formula  symmetry  system  method  calculated band-gap energy [eV]
Hf2TiFe4Ge4  Immm, orthorhombic  -  PBEsol  0.00
ordered Cs0.75K0.25F  R3m, rhombohedral  -  AM05  5.19
Hf5C4N  Immm, orthorhombic  -  HISS  0.00
NiGe2  C2/m, monoclinic  uniaxial strain ε = +1.5% along [100]  vdW-DF-C09  0.00